Computed values

Co$_{2}$Rh(101) slab (I4/mmm) / r2SCAN / γ$_{surf}$: 2.48 J/m2
La$_{5}$Se$_{4}$S$_{4}$(130) slab (I$\bar{4}$) / r2SCAN+rVV10 / γ$_{surf}$: 0.55 J/m2
Ba$_{2}$Pd$_{3}$PtTl$_{2}$In$_{2}$(102) slab (Pm) / r2SCAN / γ$_{surf}$: 0.75 J/m2
CsScO$_{2}$(001) slab (P4/nmm) / r2SCAN / γ$_{surf}$: 0.10 J/m2